DFT results

CAM-B3LYP gives the Vac_O^× defect (next to 2 Mn and 2 Nb) in Nb6Mn3O11 (space group P-3m1, trigonal) (40-atom simulation cell) (remark: not the ground state) a theoretical width of the largest electronic gap close to EF of 3.824 eV, a theoretical energy gap between occupied and unoccupied states of 3.824 eV, a net magnetic moment of the simulation cell (spin only) of 30 μ_B and a largest atomic spin magnetic moment of 4.414 μ_B.
GGA-PBEsol predicts that CoPt5Ni6 (space group Immm) has a bulk elastic modulus of 248 GPa.
HISS gives a neutral O interstitial in ZnIn2 (space group Fm-3m) (24-atom cell) (remark: doubtful) a DOS near EF (about ±0.4 eV) of 0.274 states/eV per atom.
SevenNet-0 (machine-learned potential) gives BaPd2Ga (space group R-3m) (remark: without LO-TO splitting) a highest Γ-point phonon frequency of 163 1/cm.
SevenNet-l3i5 (machine-learned potential) gives Cu2HgSiSSe3 (space group Cm, monoclinic) a min. optical phonon freq. at Γ (imag. as negative) of 37.61 1/cm.
PET-OMat-S (machine-learned potential) predicts that In3Ga2As4Sb (space group Cm) has a shear modulus (VRH average) of 27.79 GPa, an E_VRH of 70.25 GPa, a VRH Poisson's ratio of 0.264, an empirical-model Hv of 4.196 GPa, a longitudinal acoustic velocity (polycrystalline average) of 4.048 km s⁻¹ and an isotropic aggregate VS of 2.292 km s⁻¹.
LDA gives the Ti4Fe(100) surface (space group I4/m, tetragonal) (film 14.1 angstroms in thickness) (remark: doubtful: it includes the strain energy of another functional's geometry) a surface energy σ of 2.45 J/m^2.
r²SCAN predicts that the Vac_Sb^× defect (site 2 of 6) in Ga7AlAs2Sb6 (space group Pm, monoclinic) (32-atom host supercell, chemical potentials taken from the elemental phases) has a ΔEf of 2.88 eV.
HSE06+D3 predicts that an ultrathin sheet of GaTeSiAs (space group P3m1, trigonal) (1L) (remark: doubtful) has an electron affinity of 3.88 eV.
GGA-PBEsol gives Ti4VFe5 (space group P4/mmm, tetragonal) a formation energy from the elements of -0.41 eV per atom.
LDA predicts that the C_i^× defect in Ca2Cu4ZnGe3 (space group P-4m2, tetragonal) (30-atom host supercell, chemical potentials taken from the elemental phases) (remark: doubtful: it includes the strain energy of another functional's geometry) has a ΔEf of 3.12 eV.
HSE predicts that the zinc metatitanate(110) surface (space group Cmc2_1, orthorhombic) (film 11.8 angstroms in thickness) has a mean distance to the closest neighbouring atom of 1.845 Å, an extent of the slab's atomic coordinates along the surface normal of 12.04 Å and a minimum interatomic distance of 1.741 Å.
r2SCAN+D3(BJ) predicts that HfVSe4 (space group P2_1/m, monoclinic) has a mean interlayer distance of 6.167 Å.
r²SCAN gives Zr5Ru (space group P4/mmm, tetragonal) a DOS near EF (about ±0.4 eV) of 1.060 states/eV per atom.
HISS+SOC predicts that the In5AsSb4(100) surface (space group I-4, tetragonal) (film 10.2 angstroms in thickness) (remark: doubtful: the cells may differ in a second way, such as a distortion that only some of them made, so their differences needn't come from the stated change) has a theoretical bandgap energy of 1.27 eV.
r²SCAN predicts that lithium azide (LiN3) has an atomic volume of 10.7 Å3/atom.
SevenNet-l3i5 (machine-learned potential) predicts that the WRh(110) surface (space group P4/mmm, tetragonal) (film 7.7 angstroms in thickness) has a surface energy σ of 2.41 J/m^2.
GGA-PBEsol predicts that the Ta_Si^× defect (site 3 of 4) in TaSi2C3 (space group Cm, monoclinic) (36-atom host supercell, chemical potentials taken from the elemental phases) has a ΔEf of 1.29 eV.
r²SCAN gives Y2RuNi3P4 (space group P-4m2, tetragonal) a lattice parameter a of 3.970 Å and a lattice constant c of 9.212 Å.
r²SCAN predicts that Ag2Al2S3Te (space group C2, monoclinic) has a lattice parameter a of 12.03 Å, a lattice constant b of 5.794 Å and a lattice constant c of 6.031 Å.
GGA-PBEsol predicts that the Hf4Zr3Ti(010) surface (space group Pmn2_1, orthorhombic) (film 12.6 angstroms in thickness) has a surface energy σ of 2.04 J/m^2.
vdW-DF2 predicts that Au substituting for Co (next to 6 Al and 6 Co) in TiCo2Al2 (space group R3m) (1 in 14) (remark: doubtful: it includes the strain energy of another functional's geometry) has an energy of substitution of 0.37 eV.
HSE predicts that Sr2Pb (space group Pnma, orthorhombic) has a theoretical lowest direct bandgap of 0.194 eV.
HSEsol predicts that Ga substituting for Ge in Hf3Ti2Ge3 (space group P63/mcm) (1 in 12) has a DOS near EF (about ±0.4 eV) of 0.384 states/eV per atom.